1. SrZnGe (P63/mmc): r2SCAN+rVV10 net magnetization 0.00 μ_B/atom
2. Cu3TaTe4 (P-43m): GGA-PBE crystallographic density Dx 6.75 g cm⁻³, energy above the convex hull of competing phases -83 meV atom⁻¹, cohesive energy (E_coh) 3.81 eV atom⁻¹
3. Hg2P2Se6 (R-3): HSE06+D3 crystallographic density Dx 6.50 g cm⁻³ [observed: Hg2P2Se6 (monoclinic, C2/c): density = 6.15 g/cm³ (calculated from X-ray cell)]
4. LiCuAl2 (P-3m1): r²SCAN crystallographic density Dx 3.60 g cm⁻³, energy above the convex hull of competing phases -1 meV atom⁻¹, cohesive energy (E_coh) 3.41 eV atom⁻¹, DOS(EF) 0.20 per eV per atom